[r2SCAN+rVV10 and r2SCAN] Na2ZnBr4 [Pnma]: position of the strongest infrared absorption band = 145 1/cm, infrared intensity I_IR of the strongest IR-active phonon = 99.6 km/mol, combined IR intensity of all vibrational modes = 652 km/mol, maximum polar LO phonon wavenumber = 249 1/cm
[DFT (r2SCAN)] beta-NaFeO2-type lithium thioindate: position of the strongest infrared absorption band = 312 1/cm, infrared intensity I_IR of the strongest IR-active phonon = 201 km/mol, combined IR intensity of all vibrational modes = 1344 km/mol, maximum polar LO phonon wavenumber = 410 1/cm
[DFT (r2SCAN)] Sr2CaO3 (strontium calcium oxide) [#70]: position of the strongest infrared absorption band = 217 1/cm, infrared intensity I_IR of the strongest IR-active phonon = 1067 km/mol, combined IR intensity of all vibrational modes = 3920 km/mol, maximum polar LO phonon wavenumber = 507 1/cm
[DFT (r2SCAN)] SrGeOSe2 [#19]: position of the strongest infrared absorption band = 713 1/cm, infrared intensity I_IR of the strongest IR-active phonon = 467 km/mol, combined IR intensity of all vibrational modes = 2094 km/mol, maximum polar LO phonon wavenumber = 801 1/cm
[r2SCAN+rVV10 and r2SCAN] SnGeO3 [#148]: position of the strongest infrared absorption band = 498 1/cm, infrared intensity I_IR of the strongest IR-active phonon = 2265 km/mol, combined IR intensity of all vibrational modes = 4193 km/mol, maximum polar LO phonon wavenumber = 730 1/cm
[PBEsol+U] Li8IrO6 (lithium iridium oxide) [#148]: position of the strongest infrared absorption band = 563 1/cm, infrared intensity I_IR of the strongest IR-active phonon = 4282 km/mol, combined IR intensity of all vibrational modes = 8627 km/mol, maximum polar LO phonon wavenumber = 734 1/cm
[r2SCAN+U and HSE06] Li6FeCl8 (lithium iron chloride) [#139]: position of the strongest infrared absorption band = 193 1/cm, infrared intensity I_IR of the strongest IR-active phonon = 2819 km/mol, combined IR intensity of all vibrational modes = 4609 km/mol, maximum polar LO phonon wavenumber = 374 1/cm
[r2SCAN+U and HSE06] NiMgGe2O6 [#15]: position of the strongest infrared absorption band = 740 1/cm, infrared intensity I_IR of the strongest IR-active phonon = 939 km/mol, combined IR intensity of all vibrational modes = 5686 km/mol, maximum polar LO phonon wavenumber = 890 1/cm
[r2SCAN+rVV10 and r2SCAN] downeyite (selenium dioxide): position of the strongest infrared absorption band = 504 1/cm, infrared intensity I_IR of the strongest IR-active phonon = 581 km/mol, combined IR intensity of all vibrational modes = 2321 km/mol, maximum polar LO phonon wavenumber = 945 1/cm
[DFT (r2SCAN)] Pb2ZrTiO6 [P4mm]: position of the strongest infrared absorption band = 220 1/cm, infrared intensity I_IR of the strongest IR-active phonon = 4677 km/mol, combined IR intensity of all vibrational modes = 14202 km/mol, maximum polar LO phonon wavenumber = 808 1/cm
[DFT (r2SCAN)] LaAuOTe [Cmme]: position of the strongest infrared absorption band = 403 1/cm, infrared intensity I_IR of the strongest IR-active phonon = 1139 km/mol, combined IR intensity of all vibrational modes = 2941 km/mol, maximum polar LO phonon wavenumber = 496 1/cm
[DFT (r2SCAN)] CaTi5O11 [Pnma]: position of the strongest infrared absorption band = 435 1/cm, infrared intensity I_IR of the strongest IR-active phonon = 3874 km/mol, combined IR intensity of all vibrational modes = 32321 km/mol, maximum polar LO phonon wavenumber = 922 1/cm